Calculated properties

At the r2SCAN level, Sr2AgGa (#123) shows an unscreened intraband plasma energy of 4.51 eV, a smallest eigenvalue of the unscreened plasma frequency tensor of 4.27 eV, a lowest plasmon energy of 8.16 eV, a plasmonic quality factor −ε1/ε2 at 633 nm of 0.50, a solar absorptance of an opaque sample of 34 % and a daylight transmittance of a 10 nm film of 43 %.